| crystal | case | theory | remark | result |
|---|---|---|---|---|
| bare GeO<sub>2</sub> rutile (110) | etch step Br2(g) → Br (on 1 Ge) + Br (on 1 O) (Br2 breaking its Br-Br bond), 1.07 nm² cell | r²SCAN+rVV10 | may be too low, as electrons may enter the slab's coarsely sampled conduction band; sensitive to the slab's thickness | change in zero-point energy from the adsorbed reactant to the transition state -0.02 eV; ΔZPE (separated reactants → TS) -0.01 eV |
| bare monoclinic ZrO<sub>2</sub>(-111) slab | etch step ClF3(g) → ClF2 (on 1 O) + F (on 1 Zr) (ClF3 breaking its Cl-F bond), 1.33 nm² cell | r²SCAN+rVV10 | other bonds change too | zero-point correction to the activation barrier (from the start of the path) 0.00 eV; ΔZPE (separated reactants → TS) 0.01 eV |